Calculated properties

HSE06 on r²SCAN geometries predicts that a Zn atom (neighbours O at 1.95, 1.96 and 1.97 Å; nearest metal Ga at 2.68 Å; 4.86 Å from the defect) at an O vacancy holding one H (charge 0; as H on metal; the missing O was bonded to 1 Ga and 2 Zn; nearest metals Zn at 1.8 Å, Zn at 2.1 Å, Zn at 2.7 Å, Ga at 2.7 Å and Zn at 2.8 Å) in gallium zinc oxide (amorphous, 1 Ga per 5 Zn) (remark: a learned potential made the glass; this form is never the stable one in HSE06) has a spin-up minus spin-down s-electron count in the atomic PAW sphere of 0.061 electrons, a p spin population ρ<sub>p</sub> inside the atom's PAW sphere of 0.054 electrons and a l = 2 spin population in the atom's PAW augmentation sphere of 0.006 electrons. r2SCAN gives nickel substituting for copper at the coincidence interface between Al-terminated θ-CuAl<sub>2</sub>(001) and O-terminated α-quartz SiO<sub>2</sub>(0001) (areal solute density 1/1.08 nm⁻², commensurate 3:5 surface cells, θ = 15°, ε(SiO<sub>2</sub>) = 3.5%, -0.4%) (remark: not checked against measurements; an idealized interface, with no sites tried inside the SiO2; the partner has distorted) a min E<sub>seg</sub> vs. substitutional solute in bulk CuAl<sub>2</sub> (E<sub>seg</sub> < 0: segregation favored) of -0.28 eV. r2SCAN predicts that an O atom (bonded to 2 Ga and 2 Zn; to 2 Ga and 1 Zn without the defect; 3.16 Å from the defect) at an O vacancy holding one H (charge +1; as H on metal; the missing O was bonded to 2 In, 1 Ga and 1 Zn; nearest metals In at 2.0 Å, Zn at 2.1 Å, In at 2.4 Å, Ga at 3.0 Å and Ga at 3.3 Å) in amorphous In-Ga-Zn oxide (In:Ga:Zn = 1:3:2) (remark: not checked against measurements; a learned potential made the glass; without the cell's charged background, about 0.2 eV higher per unit of positive charge; with the core hole its sign may differ) has an O 1s BE shift (initial state only) vs. mean O BE of the defect-free film of 0.58 eV and an initial-state ΔBE(O 1s) vs. the same atom without the defect of 0.27 eV. ωB97X-D3(BJ) predicts that gas-phase Ir(hfac)(CO)2 + HI ⟶ IrI(CO)2 + Hhfac (Hhfac: hexafluoroacetylacetone (enol), hfac: hexafluoroacetylacetonate) has a molar entropy of the transition structure for elementary step 1 of 2 on the singlet PES relative to the separated reactants (298 K, 1 bar) of -155.4 J/(mol K) and a zero-point correction to the barrier measured from the separated reactants for step 1 of 2 on the singlet pathway of 2.6 kJ/mol. PBEsol on HSE06 geometries predicts that the Y–Sc complex (Y<sub>Al</sub>–Sc<sub>Al</sub>) in aluminium nitride (charge -1, spin 1/2, about C1 symmetry, nucleus: Al with 4 N at 1.86 to 1.93 Å, 3.04 Å from the atom with the most spin) has a ²⁷Al quadrupolar coupling constant of -3.84 MHz and an integrated spin magnetization in the atom's Voronoi volume of 0.097 electrons. HSE06-D3(BJ)//r²SCAN+rVV10 gives the etch step *InBr2 + Br2(g) → *InBr2-Br + Br (on 1 As), where Br is shared with In (Br2 splitting its Br-Br bond; once the site has reacted with 2 Br2) on bare InAs(110) surface (surface area of 1.57 nm² per cell) (remark: not checked against measurements; a higher saddle may lie on the way; a lower path may exist; the saddle covers only a later part of the step; the saddle may be that of another motion) a transition-state energy relative to the initial state of the path of 0.45 eV and an energy of the transition state relative to the isolated reactants of -1.13 eV. r²SCAN-D4//ωB97X-D3(BJ) gives the gas-phase abstraction by O from Sc(N(CH<sub>3</sub>)<sub>2</sub>)3, giving Sc(CH<sub>3</sub>NCH<sub>2</sub>)(N(CH<sub>3</sub>)<sub>2</sub>)2 + OH (remark: the same calculation in ωB97M-V missed its lab check on transition metals' reaction enthalpies) a Δ<sub>r</sub>H(298 K) of -111.7 kJ/mol. HSE06 on r²SCAN geometries gives an O atom (bonded to 2 In, 1 Ga and 1 Zn; 2.84 Å from the defect) at an O vacancy (charge 0; the missing O was bonded to 1 In, 1 Ga and 1 Zn; nearest metals In at 1.8 Å, Ga at 2.5 Å, Zn at 2.6 Å, Zn at 2.7 Å and In at 3.3 Å) in amorphous In-Ga-Zn-O (In:Ga:Zn = 3:2:1) (remark: such values missed their lab check; a learned potential made the glass; it may ionize in a larger cell) a ¹⁷O quadrupolar coupling constant C_Q of -4.03 MHz. r2SCAN predicts that an isolated 0.63 nm thick (110) slab of platinum dialuminide (Fm-3m) (thickness of 3 atomic planes) has a Fermi-level DOS per atom of 0.535 states/(eV atom). r2SCAN predicts that an O atom (bonded to 1 In and 2 Ga; 2.68 Å from the defect) at interstitial H (charge +1; as a hydroxyl; nearest metals Ga at 2.2 Å, Zn at 2.4 Å, Zn at 2.4 Å, Zn at 2.5 Å and In at 2.7 Å) in a-InGaZnO<sub>4</sub> obtained at a quenching rate of 3 K ps⁻¹ (remark: not checked against measurements; a learned potential made the glass; without the cell's charged background, about 0.2 eV higher per unit of positive charge; with the core hole its sign may differ) has an O 1s BE shift (initial state only) vs. mean O BE of the defect-free film of 0.57 eV and an initial-state ΔBE(O 1s) vs. the same atom without the defect of 0.11 eV. r2SCAN gives an O atom (bonded to 2 In and 2 Zn; 2.90 Å from the defect) at interstitial H (charge +1; as a hydroxyl; nearest metals Zn at 2.4 Å, Zn at 2.4 Å, Zn at 2.5 Å, Zn at 2.6 Å and In at 2.6 Å) in indium zinc oxide (amorphous, 1 In per 2 Zn) (remark: not checked against measurements; a learned potential made the glass; without the cell's charged background, about 0.2 eV higher per unit of positive charge; with the core hole its sign may differ) an O 1s BE shift (initial state only) vs. mean O BE of the defect-free film of 0.14 eV and an initial-state ΔBE(O 1s) vs. the same atom without the defect of -0.01 eV. r²SCAN+rVV10 gives an initially pristine (10-10) surface of β-Si<sub>3</sub>N<sub>4</sub> in which 0.8 nitrogen atoms per nm² have each been exchanged for 3 Br (surface area of 1.32 nm² per cell) (remark: a rebuilt layer, which a real surface needn't reach) a back-bond scission count per cell of 3. harmonic transition-state theory on rev-vdW-DF2 predicts that the reaction Ni(PF3)* → Ni* + PF3* on Ni/Si-terminated NiSi(010) (axes b < a < c) (remark: this method missed its lab check on barriers; the surface itself rearranges; no saddle, as the path falls straight to the products) has a log10 k<sub>f</sub>(200 °C) in s⁻¹ of 7.4, a log10 k<sub>f</sub>(300 °C) in s⁻¹ of 8.3, a log10 k<sub>f</sub>(400 °C) in s⁻¹ of 8.9 and a log10 of the backward rate constant in site⁻¹ s⁻¹ at 300 °C and unit coverages of 12.2. rev-vdW-DF2//r²SCAN+rVV10 gives the removal of one surface atom as TiI3(g) on bare TiN(100) following iodine adsorption, 11.2 × 10¹⁴ cm⁻² I added (surface area of 0.71 nm² per cell) (remark: not checked against measurements; a rebuilt layer, which a real surface needn't reach; an upper bound) an energy of removal at the most favourable site found, using surface ligands where any are needed of 2.08 eV. ωB97M-V/C-PCM//B3LYP-D4 gives the aqueous cleavage of the Si-O bond of SiF3-OTi(OH)3 (a cluster model of a silicate of Ti) by OH⁻ (3 further explicit waters, etchant at 1 mol/L, associative path) (remark: this method missed its lab check; the change with temperature is unreliable; the metal has fewer neighbors than in many solids, so may react far more easily than its film; the metal may hold too few waters; forms with a further bridge, which can be much lower, were left out) a log10 of the Eyring rate constant per bond (s⁻¹) at 80 °C and 1 M etchant of 4.6. DD-RSH-CAM gives Au on Al's site in Al8SbAs7 (F-43m) (an ordered alloy, on the 16e site with 3 As + 1 Sb neighbours at a mean 2.49 Å) (remark: this charge state isn't settled) an Au–As nearest-neighbour bond length for charge +1 of 2.49 Å, an Au off-site displacement, q = +1 of 0.17 Å, an Au–As nearest-neighbour bond length for charge 0 of 2.49 Å, an Au off-site displacement, q = 0 of 0.20 Å, an Au–As nearest-neighbour bond length for charge -1 of 2.51 Å and an Au off-site displacement, q = -1 of 0.19 Å.